First-principles data

We ran GGA-PBEsol on ordered ScAl2.5In0.5O6 (#146) and found that its m_e* is 0.51 m₀.
We ran DFT-LDA on MgSn3O4 (#25) and found that its m_e* is 0.43 m₀.